crystal & symmetry & system & theory & remark & ¹⁴N Fermi contact hyperfine constant [MHz] & ¹⁴N anisotropic hyperfine constant b (A∥ = a + 2b) [MHz] \\
\hline
beta-Si3N4 & P63/m & interstitial Au, charge 0, spin 1/2, about C3h symmetry, nucleus: N with 3 Si at 1.75 to 1.77 Å, 2.54 Å from the atom with the most spin, mean of 3 alike & r²SCAN on HSE06 geometries & in a test radical the isotropic part was over 25% off the all-electron value & 13.4 & 4.72 \\